Q: What does scalar-relativistic Hartree-Fock give for a single gas-phase pair of neutral C and Pd atoms (lowest-energy state found, with respect to the isolated atoms) (remark: not checked against measurements)?
A: The V(r = 0.15 Å) is 9089.5 eV, the V(r = 0.2 Å) is 5367.1 eV, the V(r = 0.25 Å) is 3382.8 eV, the V(r = 0.3 Å) is 2213.7 eV, the V(r = 0.35 Å) is 1503.8 eV and the V(r = 0.4 Å) is 1059.9 eV.

Q: What does ωB97M-V//ωB97X-D3(BJ) give for the intermediate complex on the reactant side of the transition state for the gas-phase insertion TaBr5 + SiF2 → Ta(SiBrF2)Br4 (spin multiplicity 1) (remark: not checked against measurements)?
A: The relative enthalpy at 298 K (vs. separated reactants) is -41.8 kJ/mol.

Task: estimate the RPBE result for S interstitial at a basal ⟨a⟩ edge dislocation in Co (P6_3/mmc) (Burgers vector b = 1/3⟨11-20⟩, dislocation line ∥ ⟨1-100⟩, glide plane (0001), defect spacing along the line 8.7 Å).
Answer: S nearest-neighbour distance in bulk 2.01 angstrom, Löwdin atomic charge on S (bulk) -0.10 e and m_Hirshfeld(S) in the bulk 0.04 Bohr magnetons

Q: What does r2SCAN ΔSCF on r2SCAN+rVV10 geometries give for a Cl atom (bonded to In; one of 2 alike) of intact adsorbed InCl3 on am-SiO2 with a surface OH concentration of 4.1 per nm² (0.69 nm⁻² coverage) (remark: its lab check passed, but had no case like this; one small patch, and a learned potential made the glass; the surface is metastable, as it has a lower form)?
A: The Cl 2p3/2 XPS binding energy referred to the vacuum level of the surface before adsorption and calibrated to a single measured peak is 204.67 eV.

Task: estimate the DD-PBE0 on HSE06 geometries result for a substitutional Ge atom complexed with the Cr interstitial (Ge(Si)–Cr(i)) in c-Si (charge +1, spin 5/2, about C2v symmetry, nucleus: Si with 4 Si at 2.35 to 2.42 Å and 1 Cr at 2.74 Å, 2.74 Å from the atom with the most spin).
Answer: atomic spin population (Voronoi partitioning) 0.064 electrons

Q: What does ωB97M-V//PBE0-D3(BJ) give for the gas-phase reaction ZnH(NEt2) → Zn + HNEt2 (remark: not checked against measurements)?
A: The heat of reaction at 298 K (ΔH, negative if exothermic) is 1.7 kJ/mol, the Gibbs free energy of reaction at 298 K and 1 bar is -33 kJ/mol, the Gibbs free energy of reaction at 500 K and 1 bar is -57 kJ/mol and the Gibbs free energy of reaction at 700 K and 1 bar is -81 kJ/mol.

Q: What does DD-r2SCAN give for Zr on Hf's site in HfO2 (Pca21) (in its lowest form at each charge) (remark: not checked against measurements)?
A: The relaxation volume ΔV_rel of the -1 charge state, Fermi energy at the valence band edge is 3.9 Å^3 and the V_rel (q = -1, EF = CBM) is 2.0 Å^3.

Task: estimate the harmonic transition-state theory on optB88-vdW//rev-vdW-DF2 result for the loss of one H atom from adsorbed CH2CCH to the Ni/Si-terminated NiSi(111) surface, leaving CHCCH* and H* (remark: the same calculation in rev-vdW-DF2 missed its lab check on barriers).
Answer: log10 of the forward rate constant in s⁻¹ at 200 °C 0.8, log10 of the forward rate constant in s⁻¹ at 300 °C 2.9, log10 of the forward rate constant in s⁻¹ at 400 °C 4.4 and log10 of the reverse rate constant in s⁻¹ at 300 °C, per site at unit coverages 1.5

Q: What does scalar-relativistic CCSD(T) give for a single gas-phase pair of neutral Si and Tc atoms (lowest-energy state found, with respect to the isolated atoms) (remark: not checked against measurements)?
A: The V(r = 1.8 Å) is -1.290 eV and the V(r = 2 Å) is -2.843 eV.

Task: estimate the harmonic transition-state theory on RPBE//rev-vdW-DF2 result for the reaction Cu(Me-amd)* + H* → Cu* + HMe-amd* on Cu(111) (HMe-amd: N,N'-dimethylacetamidine, Me-amd: N,N'-dimethylacetamidinate) (remark: the saddle is only one stage's, and another may be higher; DFT didn't follow the whole path).
Answer: log10 of the site-normalized forward rate constant in s⁻¹ at unit coverages, 200 °C 6.8, log10 of the site-normalized forward rate constant in s⁻¹ at unit coverages, 300 °C 8.1, log10 of the site-normalized forward rate constant in s⁻¹ at unit coverages, 400 °C 8.9 and log10 of the reverse rate constant in s⁻¹ at 300 °C, per site at unit coverages 5.2

Task: estimate the transition-state theory on HSE06-D3(BJ)//r2SCAN+rVV10 result for tricarbonyl(trimethylenemethane)ruthenium adsorbed on OH-covered wurtzite CoO(0001) (5.7 bridging OH/nm²) as a model for the native oxide on Co (1.40 nm² supercell, gas pressure 10 Pa) (remark: not checked against measurements).
Answer: log10 of the equilibrium fractional coverage by the intact molecule at 250 °C, ignoring reactions -7.5

Q: What does LDA give for zirconium-doped Pca2_1 HfO2 (50% of cation sites) with the dopants filling neighbouring cation planes perpendicular to the polar c axis successively (stress-free Hf16Zr16O64 supercell, uniform polarization switching through the Pbcm phase, oxygen passing through the cation planes) (remark: the same calculation in r2SCAN+rVV10 missed its lab check; real films switch at far lower fields)?
A: The homogeneous-switching coercive field from the path's steepest slope, forward is 16.2 MV/cm and the homogeneous-switching coercive field from the path's steepest slope, backward is 16.2 MV/cm.

Q: What does r²SCAN give for V_O near the a-SiO2/a-InGaZnO4 interface (a-InGaZnO4 side of interface 2, d = 2.2 Å) (remark: one site in one model; shallow levels aren't counted; the defect moves or rebonds away from this site; a lower structure may be missing)?
A: The lowest-formation-energy charge state across the whole amorphous InGaZnO4 band gap is 2 e.

Task: estimate the ωB97M-V//r2SCAN+rVV10 result for (dimethylamino)trimethylsilane adsorbed on GaN(0001), with OH on three in four of the top Ga atoms and H2O on the rest (1.05 nm² cell) (remark: not checked against measurements; the polar slab has an unscreened field; the slab has a lower form).
Answer: molecular ΔE_ads (negative for binding) -0.66 eV

Task: estimate the LAK on r2SCAN geometries result for an O atom (bonded to 2 In, 1 Ga and 1 Zn; 3.01 Å from the defect) at interstitial H (charge -1; as a hydroxyl; nearest metals In at 2.6 Å, In at 2.7 Å, In at 2.7 Å, Zn at 2.8 Å and Ga at 2.9 Å) in amorphous indium gallium zinc oxide with an atomic ratio of In:Ga:Zn = 5:1:6 (remark: such values missed their lab check; a learned potential made the glass; metals trap two of the electrons, and in HSE06 such forms are almost never as stable as charge +1; includes a lasting rearrangement of the glass).
Answer: ¹⁷O quadrupole coupling constant (C_Q) 2.85 MHz

Task: estimate the transition-state theory on rev-vdW-DF2//r2SCAN+rVV10 result for the reaction Mo(cht)(CO)3 → C10H7MoO3* + H* (by C-H scission, on the surface's metal atoms; Mo(cht)(CO)3 = tricarbonyl(cycloheptatriene)molybdenum) at a full inhibitor layer of acetic acid (bound by AcOH → C2H3O2* + ½ H2; 5.6 per nm²), less one molecule per cell, on bare TiN(100) (1.78 nm² cell, gas at 10 Pa) (remark: not checked against measurements; with estimated vibrations).
Answer: Arrhenius activation energy for reaction from the adsorbed state (250 °C) 2.45 eV, log10 of the surface reaction rate constant relative to the adsorbed state, k in s⁻¹, T = 250 °C -10.5, log10 kr (reverse reaction, kr in s⁻¹) at 250 °C 12.1 and lg of the reactive collision probability at the surface at 250 °C -22.3

Task: estimate the DD-r2SCAN result for an Al monovacancy (V(Al)) in zinc-blende AlAs (F-43m) (lowest-energy configuration for each charge state) (remark: the same atoms are lower as another defect; the spin is unsure; not checked against measurements).
Answer: (+1/0) defect level above the top of the valence band 0.18 eV, rate of change with pressure of ET − EV for the (+1/0) level -59 meV/GPa and d[EC − ε(+1/0)]/dP 41 meV/GPa

Task: estimate the transition-state theory on r2SCAN+rVV10 (no better than guessing on published processes) result for the initial uptake of HfCl4 after the inhibitor acetylacetone (enol) (100 Pa; a layer with a one-molecule gap in each cell wherever it stays) on bare Mo(110) as against amorphous SiO2 with 4.1 × 10¹⁴ OH/cm² (p_precursor = 10 Pa) (remark: this method missed its lab check on sticking probabilities; first steps on ideal surfaces, not a film's selectivity; one patch of a glass that a learned potential made; the slab has a lower form; this approach missed its lab check on selectivity; uptake on Mo(110) may be too low).
Answer: log10[uptake rate on Mo(110) / uptake rate on SiO2] at 150 °C 0.0

Q: What does rev-vdW-DF2 give for Si2H6 adsorbed on Ir(111) precovered with 13.6 F per nm² (1.03 nm² cell) (remark: an adsorbed state may be short-lived; it may split as it lands)?
A: The shortest H–Ir bond length between adsorbate and surface is 1.72 angstrom, the largest Si-H bond length inside the adsorbate is 1.62 angstrom and the length of the Si–Si bond in the adsorbed state is 2.35 angstrom.

Q: What does r2SCAN ΔSCF on r2SCAN+rVV10 geometries give for a C atom (bonded to H and C, and to Si and Co of the surface; one of 2 alike) of intact adsorbed C2H2 on bare CoSi2(111), ending in a Si-Co-Si trilayer (coverage 0.91 per nm²) (remark: not checked against measurements)?
A: The C 1s binding energy shift vs. C bound to H and C in gaseous C2H2, after adding the work function of the adsorbate-free surface is -2.74 eV, the initial-state part of the C 1s shift (relative to C bonded to H and C in gaseous C2H2, after adding the adsorbate-free surface's work function) is 1.47 eV and the final-state (screening) part of the C 1s shift (relative to C bonded to H and C in gaseous C2H2, after adding the adsorbate-free surface's work function) is -4.21 eV.

Task: estimate the B2GP-PLYP-D3(BJ)//ωB97X-D3(BJ) result for the gas-phase dissociative ionization e⁻ + TaCl5 → TaCl4⁺ + Cl + 2 e⁻ (remark: not checked against measurements).
Answer: reaction threshold energy from thermochemistry at 0 K 10.75 eV

Task: estimate the r²SCAN result for an In atom (bonded to 5 O; 2.88 Å from the defect) at interstitial H (charge +1; as a hydroxyl; nearest metals Zn at 2.4 Å, In at 2.7 Å, In at 2.9 Å, In at 2.9 Å and In at 2.9 Å) in amorphous indium gallium zinc oxide with an atomic ratio of In:Ga:Zn = 5:1:3 (remark: such values missed their lab check, which had only other elements; a learned potential made the glass; includes a lasting rearrangement of the glass).
Answer: nuclear quadrupole interaction constant C_Q(¹¹⁵In) -291 MHz and EFG asymmetry parameter η 0.28

Task: estimate the DD-PBE0 on r2SCAN geometries result for Ga interstitial in a-Si4O5N2 (charge +3, Fermi level at the gap centre, ⟨lowest-energy site⟩ averaged over the simulation cells) (remark: not checked against measurements; a learned potential made the glass).
Answer: E_sol (ref. free Ga atom) 1.99 eV

Q: What does ωB97M-V//ωB97X-D3(BJ) give for the reactant complex of the gas-phase abstraction Ir(EtCp)(cod) + CH3 → Ir(cyclo[CH2CH2CHCHCH2CHCHCH])(EtCp) + CH4 (doublet; cod: 1,5-cyclooctadiene) (remark: not checked against measurements)?
A: The relative enthalpy at 298 K (vs. separated reactants) is -6.9 kJ/mol.

Task: estimate the ωB97M-V//r2SCAN+rVV10 result for atomic O adsorbed on β-Si3N4(10-10) with 4.5 NH2 and 4.5 NH per nm² (coverage 0.76 per nm², reacted: NOH2 (with NH2 from the surface, on Si)) (remark: not checked against measurements; other products may be lower).
Answer: reactive adsorption energy E_ads vs. gas-phase adsorbate (more negative = stronger binding) -3.39 eV

Task: estimate the r2SCAN+rVV10//rev-vdW-DF2 result for C2H5 adsorbed on the Si-terminated C54 TiSi2(111) surface (remark: the same calculation in rev-vdW-DF2 missed its lab check).
Answer: formation energy referenced to gas-phase CH4 and H2 0.94 eV

Task: estimate the r2SCAN+rVV10 result for wurtzite GaN with Gd on 16.7% of the cation sites ((0001) film at -3% biaxial strain, one quasi-random Ga40Gd8N48 cell, single domain) (remark: this method missed its lab check).
Answer: out-of-plane d33,f of a substrate-clamped film 1.60 pm/V

Q: What does a collision-limit estimate on ωB97M-V//PBE0-D3(BJ) give for the gas-phase reaction Cu(EtCp) → Cu + EtCp (remark: not checked against measurements)?
A: The log10 k∞ (s⁻¹), upper bound, 200 °C is -7.8, the log10 k∞ (s⁻¹), upper bound, 300 °C is -3.5 and the log10 k∞ (s⁻¹), upper bound, 400 °C is -0.5.

Q: What does r2SCAN+rVV10//rev-vdW-DF2 give for PF3* → PF2* + F* on Mo(110) (remark: not checked against measurements)?
A: The ΔE of reaction with adsorbates at infinite separation is -1.12 eV.

Task: estimate the BEEF-vdW on rescaled rev-vdW-DF2 geometries result for Ge_Al in Al3Sc(111) (top surface layer, Al/Sc-terminated) (remark: the same calculation in rev-vdW-DF2 missed its lab check on pure metals).
Answer: substitution energy of Ge for Al relative to bulk Ge and bulk Al -0.49 eV and energy change on moving the impurity to this site from an equivalent site 4.9 Å below the surface -0.60 eV

Task: estimate the HSE06 ΔSCF result for a Si atom (bonded to 3 O at 1.62 to 1.65 Å and 1 N at 1.69 Å; 0.1 Å into the amorphous Si3N4 from the interface) in a stack of a-Al2O3 on a-Si3N4 (remark: atoms' shifts narrowly missed their lab check; one small model of the interface; the frozen core made Si's shifts 12% too large in test molecules).
Answer: core-level shift (CLS) of Si 2p from its mean binding energy at interior sites of the amorphous Si3N4 1.21 eV

Task: estimate the LC-ωPBE-D3(BJ)/SMD//B3LYP-D4 result for hydrolysis of SiF3–OSi(OH)3 (a cluster mimicking SiO2) at the Si–O bond promoted by H2SO4(aq) (associative mechanism, 3 additional explicit waters, preformed etchant complex at 1 mol/L) (remark: this method missed its lab check; the change with temperature is unreliable).
Answer: log10 k (Eyring, per bond, k in s⁻¹, 80 °C, 1 M preassociated etchant) 4.2 and log10 k (Eyring, per bond, k in s⁻¹, 160 °C, 1 M preassociated etchant) 3.9